We ran DFT (r2SCAN) on platinum dialuminide (P4/mmm) and found that its electronic DOS in a window of about ±0.2 eV centered on the Fermi energy is 0.395 states/eV per atom and its ⟨v_F⟩ is 8.516 10⁵ m/s.